{"formula": "a-GaZnO (Ga:Zn = 2:1)", "case": "O atom (bonded to 2 Ga and 1 Zn; 2.74 Å from the defect) at an O vacancy (charge 0; the missing O was bonded to 2 Ga and 1 Zn; nearest metals Ga at 1.5 Å, Ga at 1.6 Å, Zn at 1.6 Å, Zn at 3.7 Å and Ga at 3.8 Å)", "xc": "HSE06 on r²SCAN geometries", "remark": "such values missed their lab check; a learned potential made the glass", "¹⁷O quadrupolar coupling constant C_Q [MHz]": 4.19}
{"formula": "InGaZnO4 in a low-density amorphous state at 5.53 g/cm³", "case": "O atom (bonded to 1 In, 1 Ga and 1 Zn; 2.93 Å from the defect) at an O vacancy with one H 4.3 Å away (charge +1; as H on metal; the missing O was bonded to 3 Ga and 1 Zn; the metals nearest to the vacant site are Ga at 2.1 Å, Zn at 2.2 Å, Ga at 2.4 Å, Ga at 2.5 Å and Ga at 3.1 Å)", "xc": "LAK on r²SCAN geometries", "remark": "such values missed their lab check; a learned potential made the glass; the structure isn't a minimum in HSE06", "¹⁷O quadrupolar coupling constant C_Q [MHz]": 5.20}
{"formula": "amorphous oxide with a metal composition of In:Ga:Zn = 3:2:1", "case": "O atom (bonded to 3 In and 1 Zn; 3.46 Å from the defect) at an O vacancy (charge 0; the missing O was bonded to 2 In, 1 Ga and 1 Zn; nearest metals Ga at 1.5 Å, In at 2.1 Å, In at 2.6 Å, Zn at 2.9 Å and Zn at 3.0 Å)", "xc": "LAK on r²SCAN geometries", "remark": "such values missed their lab check; a learned potential made the glass", "¹⁷O quadrupolar coupling constant C_Q [MHz]": 2.18}
{"formula": "a-InGaO (In:Ga = 1:2)", "case": "O atom (bonded to 3 Ga at 1.88 to 1.96 Å), quenched structure 3, no defects", "xc": "HSE06 on r²SCAN geometries", "remark": "such values missed their lab check; a learned potential made the glass", "¹⁷O quadrupolar coupling constant C_Q [MHz]": 6.56}
{"formula": "amorphous Ga-Zn oxide (Ga:Zn = 1:2)", "case": "O atom (of a hydroxyl; neighbours Ga at 1.94 Å (which has 4 O), Zn at 2.04 Å (4 O), Zn at 2.18 Å (2 O); H at 1.005 Å; 1.01 Å from the defect) at interstitial H (charge -1; as a hydroxyl; nearest metals Ga at 2.5 Å, Zn at 2.6 Å, Zn at 2.7 Å, Zn at 2.8 Å and Ga at 2.8 Å)", "xc": "HSE06 on r²SCAN geometries", "remark": "such values missed their lab check; a learned potential made the glass; metals trap two of the electrons, and in HSE06 such forms are almost never as stable as charge +1", "¹⁷O quadrupolar coupling constant C_Q [MHz]": -4.09, "η (EFG)": 0.38}
{"formula": "amorphous oxide with a metal composition of In:Ga:Zn = 1:2:1", "case": "O atom (bonded to 2 Ga and 1 Zn; 2.99 Å from the defect) at interstitial H (charge -1; as H on metal; nearest metals Ga at 1.6 Å, Ga at 2.7 Å, Ga at 2.9 Å, Zn at 3.2 Å and Zn at 3.4 Å)", "xc": "LAK on r²SCAN geometries", "remark": "such values missed their lab check; a learned potential made the glass; usually not the lowest form at this charge", "¹⁷O quadrupolar coupling constant C_Q [MHz]": 3.94}
{"formula": "amorphous In-Zn oxide (In:Zn = 1:2)", "case": "O atom (bonded to 1 In and 3 Zn; 3.91 Å from the defect) at interstitial H (charge +1; as a hydroxyl; nearest metals Zn at 2.3 Å, Zn at 2.5 Å, Zn at 2.5 Å, In at 2.6 Å and Zn at 2.7 Å)", "xc": "LAK on r²SCAN geometries", "remark": "such values missed their lab check; a learned potential made the glass", "¹⁷O quadrupolar coupling constant C_Q [MHz]": 1.50}
{"formula": "a-InGaO (In:Ga = 1:1)", "case": "O atom (bonded to 2 In and 1 Ga; 2.55 Å from the defect) at an O vacancy (charge +2; the missing O was bonded to 1 In and 2 Ga; nearest metals In at 2.2 Å, Ga at 2.4 Å, Ga at 2.8 Å, In at 2.9 Å and In at 3.4 Å)", "xc": "HSE06 on r²SCAN geometries", "remark": "such values missed their lab check; a learned potential made the glass; includes a lasting rearrangement of the glass", "¹⁷O quadrupolar coupling constant C_Q [MHz]": 5.66}
{"formula": "amorphous oxide with a metal composition of In:Ga:Zn = 2:1:3", "case": "O atom (neighbours Zn at 1.94 Å (which has 3 O), Zn at 1.97 Å (3 O), Zn at 2.01 Å (4 O), Zn at 2.06 Å (4 O); 3.24 Å from the defect) at an O vacancy (charge 0; the missing O was bonded to 2 In and 2 Zn; nearest metals In at 1.3 Å, Zn at 2.1 Å, In at 2.4 Å, Zn at 3.1 Å and Zn at 3.1 Å)", "xc": "LAK on r²SCAN geometries", "remark": "such values missed their lab check; a learned potential made the glass", "¹⁷O quadrupolar coupling constant C_Q [MHz]": -2.90, "η (EFG)": 0.28}
{"formula": "a-InGaO (In:Ga = 1:5)", "case": "O atom (bonded to 1 In and 2 Ga; 2.26 Å from the defect) at an O vacancy holding one H (charge +1; as H on metal; the missing O was bonded to 3 Ga; nearest metals Ga at 1.5 Å, Ga at 1.9 Å, Ga at 3.4 Å, Ga at 3.6 Å and Ga at 3.6 Å)", "xc": "LAK on r²SCAN geometries", "remark": "such values missed their lab check; a learned potential made the glass; includes a lasting rearrangement of the glass", "¹⁷O quadrupolar coupling constant C_Q [MHz]": 5.61}
{"formula": "a-GaZnO (Ga:Zn = 1:1)", "case": "O atom (bonded to 2 Ga and 1 Zn; 3.16 Å from the defect) at an O vacancy holding one H (charge +1; as H on metal; the missing O was bonded to 2 Ga and 1 Zn; nearest metals Ga at 1.8 Å, Zn at 2.0 Å, Ga at 3.1 Å, Ga at 3.5 Å and Zn at 3.6 Å)", "xc": "HSE06 on r²SCAN geometries", "remark": "such values missed their lab check; a learned potential made the glass; the sign means little, as η is near 1", "¹⁷O quadrupolar coupling constant C_Q [MHz]": -5.04}
{"formula": "amorphous In-Ga-Zn oxide (In:Ga:Zn = 3:1:1)", "case": "O atom (bonded to 3 In; 3.09 Å from the defect) at an O vacancy (charge +2; the missing O was bonded to 1 In and 2 Ga; nearest metals Ga at 2.1 Å, Ga at 2.2 Å, In at 2.8 Å, In at 3.4 Å and In at 3.5 Å)", "xc": "r2SCAN", "remark": "such values missed their lab check; a learned potential made the glass", "¹⁷O quadrupolar coupling constant C_Q [MHz]": 3.96, "η (EFG)": 0.28}
{"formula": "a-InGaO (In:Ga = 2:1)", "case": "O atom (bonded to 3 In and 1 Ga; to 2 In and 1 Ga without the defect; 2.65 Å from the defect) at an O vacancy holding one H (charge -1; as H on metal; the missing O was bonded to 1 In and 2 Ga; nearest metals In at 1.7 Å, Ga at 1.9 Å, Ga at 2.4 Å, In at 3.2 Å and Ga at 3.4 Å)", "xc": "LAK on r²SCAN geometries", "remark": "such values missed their lab check; a learned potential made the glass; it may ionize in a larger cell; metals trap two of the electrons, and in HSE06 such forms are almost never as stable as charge +1", "¹⁷O quadrupolar coupling constant C_Q [MHz]": 2.77}
{"formula": "amorphous oxide with a metal composition of In:Ga:Zn = 1:3:6", "case": "O atom (bonded to 1 Ga and 3 Zn; 3.37 Å from the defect) at an O vacancy with one H 2.9 Å away (charge -1; as H on metal; the missing O was bonded to 1 Ga and 3 Zn; the metals nearest to the vacant site are Zn at 1.7 Å, Ga at 1.7 Å, Zn at 1.7 Å, Zn at 2.6 Å and Zn at 2.9 Å)", "xc": "r2SCAN", "remark": "such values missed their lab check; a learned potential made the glass; metals trap two of the electrons, and in HSE06 such forms are almost never as stable as charge +1", "¹⁷O quadrupolar coupling constant C_Q [MHz]": -2.70, "η (EFG)": 0.59}
{"formula": "a-InGaO (In:Ga = 3:1)", "case": "O atom (bonded to 4 In at 2.13 to 2.31 Å), quenched structure 5, no defects", "xc": "HSE06 on r²SCAN geometries", "remark": "such values missed their lab check; a learned potential made the glass", "¹⁷O quadrupolar coupling constant C_Q [MHz]": 2.12}
{"formula": "a-InZnO (In:Zn = 2:1)", "case": "O atom (bonded to 3 In and 1 Zn at 1.94 to 2.35 Å) (the higher in coupling of 2 such), quenched structure 3, no defects", "xc": "r2SCAN", "remark": "such values missed their lab check; a learned potential made the glass", "¹⁷O quadrupolar coupling constant C_Q [MHz]": 1.98, "η (EFG)": 0.42}